formula, symmetry, case, theory, remark, surface energy per unit area [J/m^2]
Co₂Ga₂Ge(101̄0), P3̄m1, d_slab = 10.2 Å, MACE-MPA-0 (machine-learned potential), -, 1.67
NaDySe₂(112̄0), R3̄m, d_slab = 4.1 Å, DFT (PBEsol), -, 0.63
Au₄Al₃(110), I4/mmm, d_slab = 9.8 Å, SevenNet-0 (machine-learned potential), -, 0.35
FeCu₈(100), I4/mmm, d_slab = 7.6 Å, r²SCAN+rVV10, not the ground state; doubtful: it includes the strain energy of another functional's geometry, 2.13
Ru₂CoNi(112̄0), R3̄m, d_slab = 5.2 Å, DFT (PBEsol), -, 2.98
Hf₂Co₄Ga₃(010), C2/m, d_slab = 8.6 Å, PET-OMat-S (machine-learned potential), -, 1.46
HfTa₅Mo₆(001), Immm, d_slab = 20.4 Å, HSEsol, doubtful: it includes the strain energy of another functional's geometry, 3.13
Hf3TiBi2P2, P3m1, "(11-20) surface, 5.6 Å film", HSE06 hybrid DFT, doubtful: it includes the strain energy of another functional's geometry, 1.44
LaCoPdP₂(110), P4/nmm, d_slab = 8.2 Å, TM, doubtful: it includes the strain energy of another functional's geometry, 1.57
Mg₅Ni(110), P4/mmm, d_slab = 8.8 Å, r2SCAN meta-GGA, -, 0.94
HfTiAuCu(110), P4mm, d_slab = 6.9 Å, r²SCAN+SOC, doubtful: it includes the strain energy of another functional's geometry, 1.81
Au₃Ag₄In₂(001), C2/m, d_slab = 8.2 Å, r2SCAN meta-GGA, -, 1.01
HfNb2Si2, P4/mbm, "(100) surface, 10.2 Å film", MS0, doubtful: it includes the strain energy of another functional's geometry, 2.72
TiTaW(112̄0), P3m1, d_slab = 11.3 Å, vdW-DF, doubtful: it includes the strain energy of another functional's geometry, 2.36
Tl₂HgBr₄(110), C2/m, d_slab = 8.4 Å, SCAN, doubtful: it includes the strain energy of another functional's geometry, 0.14
Co2Pt3Cu, P4/mmm, "(101) surface, 5.2 Å film", EAM (force field), -, 2.55
Ba₂PtPd(010), P2₁/m, d_slab = 9.2 Å, HSE06 hybrid DFT, doubtful: it includes the strain energy of another functional's geometry, 0.56
Cu₂CdSiS₄(100), I4̄2m, d_slab = 5.4 Å, r²SCAN+SOC, -, 0.82
HfNb₂Sn(100), P2₁/m, d_slab = 8.5 Å, DFT (PBEsol), -, 2.19
Y₂Zr₂N₃(001), C2/m, d_slab = 16.6 Å, r2SCAN meta-GGA, -, 1.80
YScAu₂Ga₂(112̄0), P3̄m1, d_slab = 8.8 Å, SevenNet-0 (machine-learned potential), -, 0.98
BaPd₂InAl(100), P4/nmm, d_slab = 6.8 Å, mBEEF, doubtful: it includes the strain energy of another functional's geometry, 0.73
YAgSe₂(100), P4̄2₁m, d_slab = 9.9 Å, HSE06 hybrid DFT, -, 0.48
SrMgIn₃(100), I4̄m2, d_slab = 9.3 Å, SCAN+rVV10, doubtful: it includes the strain energy of another functional's geometry, 0.85